Calculated properties

Sn2GeSi7 [Cm]
functional: DFT (r2SCAN)
remark: doubtful: it includes the strain energy of another functional's geometry
formation enthalpy: 0.1 eV per atom

Cd6S4TeSe [Cm]
functional: optB88-vdW
formation enthalpy: -0.6 eV per atom

Y2SiGeO7 [Cm]
functional: WC
remark: doubtful: it includes the strain energy of another functional's geometry
formation enthalpy: -3.0 eV per atom

GaAl2P2As [P3m1]
functional: PW91
remark: doubtful: it includes the strain energy of another functional's geometry
formation enthalpy: -0.5 eV per atom